formula & space group & method & compression modulus [GPa] \\
\hline
Cs3LaSc2S6 & Cm, monoclinic & HSE06 & 44 \\
Mg2AuAg & P4/mmm, tetragonal & PBEsol & 83 \\
HfSn2S4Se2 & P-3m1, trigonal & optB88-vdW & 35 \\
Sc2MoB6 & P6/mmm, hexagonal & PBEsol & 242 \\
Zr2N & P42/mnm & PET-OMAD-S (machine-learned potential) & 169 \\
ErMnFe4 & F-43m, cubic & PET-OMat-S (machine-learned potential) & 85 \\
In4NPAs2 & R3m, rhombohedral & HSE06 & 70 \\
ZrV4W & F-43m & PBEsol & 198 \\
Cu2CdZrS2Se2 & Fmm2 & SevenNet-0 (machine-learned potential) & 55 \\
HgZn4Te3S2 & P1, triclinic & PET-OMAD-S (machine-learned potential) & 55 \\
K2ZnO2 & I4/mmm & SevenNet-0 (machine-learned potential) & 28 \\
MoZn4 & Im-3m, cubic & PBEsol & 66 \\
NaAlP2Se4S2 & P1 & PET-MAD-S 1.6+D3(BJ) (machine-learned potential) & 28 \\
Zr4AsP3Te2Se2 & P1, triclinic & PBEsol & 107 \\
Cu3ScAl2O6 & C2/m & PBEsol & 168 \\
Al8P4As3Sb & P3m1, trigonal & GFN1-xTB (tight binding) & 69 \\
LuHfNbO6 & P-31c, trigonal & PBEsol & 164 \\
Hg2SSe & P63mc, hexagonal & Stillinger-Weber (force field) & 59 \\
ThOsH6 & R-3m, rhombohedral & PBEsol0 & 117 \\
Y6CN2O3 & C2/m, monoclinic & SevenNet-0 (machine-learned potential) & 156 \\
Sr2Pd2Au2SiGe3 & C2, monoclinic & PET-OMat-S (machine-learned potential) & 72 \\
Ti3VC2N2 & P4mm, tetragonal & PBEsol & 294 \\
Ta4ZnAlN2 & P-6m2 & PET-OMat-S (machine-learned potential) & 179 \\
HfNbC & R3m, rhombohedral & PBEsol & 185 \\